Computed values

| crystal | system | theory | remark | result |
|---|---|---|---|---|
| bare W(110) | reaction HfCp2Me2 → Hf(C5H5)2Me* + Me* (HfCp2Me2 = bis(cyclopentadienyl)dimethylhafnium) at a full inhibitor layer of acetylacetone (enol) (bound by Hacac → C5H7O2* + ½ H2; 2.7 per nm²), 1.48 nm² cell | optB88-vdW//r2SCAN+rVV10 | not checked against measurements; from a constrained structure, not a true saddle; the inhibitors move aside, over an unknown barrier | transition-state energy relative to the separated reactants 1.70 eV; activation energy from the adsorbed state 2.50 eV; ΔE_TS, inhibited minus uninhibited surface, each at its best site 3.26 eV |
| amorphous SiO2 with 4.1×10¹⁴ OH/cm² | reaction O-[C5H13O2Si]* + HfCl4 → O-HfCl3* + [C5H13O2Si]Cl at a full inhibitor layer of trimethoxy(propyl)silane (bound by Si(nPr)(OMe)3 + H* → SiC5H13O2* + CH4O; 2.8 per nm²), less one molecule per cell,, supercell area of 1.45 nm² | ωB97M-V//r2SCAN+rVV10 | not checked against measurements; an unconfirmed saddle; one patch of a glass that a learned potential made; the slab has a lower form | transition-state energy relative to the separated reactants 0.62 eV; activation energy from the adsorbed state 1.99 eV |
| amorphous HfO2 with 6.7×10¹⁴ OH/cm² | reaction O-H* + HfCp2Cl2 → O-Hf(C5H5)Cl2* + CpH (HfCp2Cl2 = dichlorobis(cyclopentadienyl)hafnium) at a full inhibitor layer of acetylacetone (enol) (bound by Hacac + OH* → C5H7O2* + H2O; 3.3 per nm²), supercell area of 1.19 nm² | ωB97M-V//r2SCAN+rVV10 | not checked against measurements; from a constrained structure, not a true saddle; one patch of a glass that a learned potential made | transition-state energy relative to the separated reactants 3.23 eV; activation energy from the adsorbed state 4.05 eV; ΔE_TS, inhibited minus uninhibited surface, each at its best site 3.89 eV |
| amorphous Si3N4 with surface densities of 4.3 NH2 and 4.3 NH per nm² | reaction Ru(tmm)(CO)3 → Ru(tmm)(CO)2* + CO (Ru(tmm)(CO)3 = tricarbonyl(trimethylenemethane)ruthenium) at a full inhibitor layer of acetic acid (bound by AcOH + NH2* → C2H3O2* + NH3; 4.3 per nm²), less one molecule per cell,, supercell area of 1.16 nm² | optB88-vdW//r2SCAN+rVV10 | not checked against measurements; its edge-sharing tetrahedra may be unusually reactive; one patch of a glass that a learned potential made; the slab has a lower form | transition-state energy relative to the separated reactants 0.77 eV; activation energy from the adsorbed state 1.60 eV; ΔE_TS, inhibited minus uninhibited surface, each at its best site 0.06 eV; energy of the adsorbed products relative to the separated reactants 0.36 eV; overall energy change of reaction from isolated reactants to isolated products 0.58 eV |
| bare Cu(111) slab | reaction Ru(EtCp)2 → C14H17Ru* + H* (by C-H scission; Ru(EtCp)2 = bis(ethylcyclopentadienyl)ruthenium) at a full inhibitor layer of pyrrole (bound by pyrrole → C4H4N* + ½ H2; 4.0 per nm²), less one molecule per cell,, supercell area of 1.48 nm² | rev-vdW-DF2//r2SCAN+rVV10 | not checked against measurements | transition-state energy relative to the separated reactants 0.83 eV; activation energy from the adsorbed state 1.79 eV; ΔE_TS, inhibited minus uninhibited surface, each at its best site 0.49 eV; energy of the adsorbed products relative to the separated reactants 0.53 eV |
| hydroxylated monoclinic ZrO2(-111), with 4.5 bridging OH per nm² | reaction O-H* + Mo(NtBu)2(NMe2)2 → O-Mo(NtBu)2(NMe2)* + HNMe2 (Mo(NtBu)2(NMe2)2 = bis(tert-butylimido)bis(dimethylamido)molybdenum), 1.33 nm² cell | ωB97M-V//r2SCAN+rVV10 | r2SCAN+rVV10 missed its lab check on barriers; a lower path may exist | transition-state energy relative to the separated reactants -1.56 eV |
| amorphous Al2O3 with 7.2×10¹⁴ OH/cm² | reaction [C6H6N]* + MoCl5 → Cl* + [C6H6N]MoCl4 at a full inhibitor layer of aniline (bound by aniline + OH* → C6H6N* + H2O; 4.5 per nm²), supercell area of 1.11 nm² | r2SCAN+rVV10 | not checked against measurements; a higher saddle may lie on the way; from a constrained structure, not a true saddle; one patch of a glass that a learned potential made; the constraint may raise the top; the slab has a lower form | transition-state energy relative to the separated reactants 1.71 eV; activation energy from the adsorbed state 2.35 eV |
| pristine (100) surface of TiN | reaction [C4H7O]* + Ru(chd)(CO)3 → [C4H7O]Ru(chd)(CO)2* + CO (Ru(chd)(CO)3 = tricarbonyl(1,3-cyclohexadiene)ruthenium) at a full inhibitor layer of butanal (bound by butanal → C4H7O* + ½ H2; 5.6 per nm²), less one molecule per cell,, supercell area of 1.78 nm² | optB88-vdW//r2SCAN+rVV10 | not checked against measurements | transition-state energy relative to the separated reactants 1.81 eV; energy of the adsorbed products relative to the separated reactants 0.82 eV; overall energy change of reaction from isolated reactants to isolated products 0.97 eV |
| bare Mo(110) slab | reaction [C2H3O]* + Ru(EtCp)2 → EtCp* + [C2H3O]Ru(EtCp)* (Ru(EtCp)2 = bis(ethylcyclopentadienyl)ruthenium) at a full inhibitor layer of acetic acid (bound by AcOH → C2H3O* + O* + ½ H2; 3.9 per nm²), supercell area of 1.54 nm² | r2SCAN+rVV10 | not checked against measurements; an unconfirmed saddle; its electronic state is in doubt | transition-state energy relative to the separated reactants 2.25 eV; activation energy from the adsorbed state 3.29 eV |
| bare Ru(0001) | reaction [C5H5N]* + Ru(PhEt)(Et-chd) → [C5H5N]Ru(PhEt)* + Et-chd (Ru(PhEt)(Et-chd) = (1-ethyl-1,4-cyclohexadiene)(ethylbenzene)ruthenium) at a full inhibitor layer of pyridine (bound by pyridine → pyridine*; 2.5 per nm²), less one molecule per cell,, 1.57 nm² cell | optB88-vdW//r2SCAN+rVV10 | not checked against measurements; from a constrained structure, not a true saddle; its electronic state is in doubt | transition-state energy relative to the separated reactants 0.44 eV; activation energy from the adsorbed state 1.81 eV |